formula	space group	system	theory	remark	result	measured
Ni3Si	Pm-3m	-	GGA-PBEsol	-	mean Fermi velocity 1.664 10⁵ m/s; shear modulus (Hill average) 118.2 GPa; Young's modulus (Hill average) 304.7 GPa; elastic constant C11 354.7 GPa; elastic constant C12 184.6 GPa; elastic constant C44 147.3 GPa	Young's modulus = 139.3 GPa
SnSiGe2	P2	-	LDA	-	lattice constant a 2.896 Å; lattice constant b 7.345 Å; lattice constant c 3.904 Å; density 6.281 g/cm³; mean distance to the nearest neighbour 2.609 Å; β of the conventional cell 111.6 °	-
Hg3S2Te	P3m1, no. 156	-	GGA-PBE	-	lowest optical phonon at the zone centre (negative if imaginary) 17.58 cm⁻¹	-
TaNbCN	R3m, no. 160	-	rSCAN	-	density of states within about 0.2 eV of the Fermi level 0.274 states/eV per atom; mean Fermi velocity 8.228 10⁵ m/s	-
AlGa5N6	P3m1, no. 156	-	LDA	-	density 5.839 g/cm³; mean distance to the nearest neighbour 1.912 Å; lattice constant a 3.139 Å; lattice constant c 15.32 Å; mean distance from the Al site to its 4 nearest neighbours 1.894 Å	-
La2YTiO6	P3m1, no. 156	-	GGA-PBEsol	-	density 6.172 g/cm³; mean distance to the nearest neighbour 2.229 Å; lattice constant a 3.720 Å; lattice constant c 11.46 Å; mean distance from the Ti site to its 4 nearest neighbours 2.108 Å	-
AgScSe2	P4/mmm, no. 123	-	GGA-PBEsol	-	density of states within about 0.2 eV of the Fermi level 0.342 states/eV per atom	-
Ta3Co8Al	C2/m, no. 12	-	SCAN	doubtful: it includes the strain energy of another functional's geometry	formation energy -0.19 eV per atom	-
ordered Si0.125Ge0.875	P-43m, no. 215	-	SevenNet-l3i5 (machine-learned potential)	-	lowest optical phonon at the zone centre (negative if imaginary) 83.99 cm⁻¹	-
ordered Si0.5Ge0.5O2	P1, no. 1	at 4 GPa	GGA-PBE	-	mean electron effective mass 0.67 electron masses	-
FeCoPt2	Fm-3m	-	MACE-MPA-0 (machine-learned potential)	not the ground state	elastic constant C11 109.4 GPa; elastic constant C12 247.0 GPa; elastic constant C44 122.8 GPa	-
Hf2ZrMoN4	P3m1	+1% biaxial strain in the (0001) plane	GGA-PBEsol	-	strain normal to the (0001) plane -0.742 %	-